First-principles data

Crystal & System & Method & Result \\
\hline
aqueous [Sc(C5H7O2)(OH)(H2O)3]⁺ & octahedral, singlet, ligand bound by 2 carbonyl O; ligand, in any protonation state: acetylacetonate & ωB97M-V/SMD//B3LYP-D4 with no outer waters & IAO-derived charge on the scandium atom 1.38 e; intrinsic atomic orbital charge on the acetylacetonate ligand -0.41 e; IAO charge per coordinated H2O (avg.) 0.17 e; hydroxo ligand charge q(OH) from IAO population analysis -0.49 e; maximum hydrogen IAO charge 0.441 e \\
[ScCl(H2O)5]²⁺(aq) & oct., spin mult. 1 & ωB97M-V/SMD//B3LYP-D4 with no outer waters & IAO-derived charge on the scandium atom 1.39 e; net charge on the Cl ligand from IAO population analysis -0.48 e; IAO charge per coordinated H2O (avg.) 0.22 e; maximum hydrogen IAO charge 0.452 e \\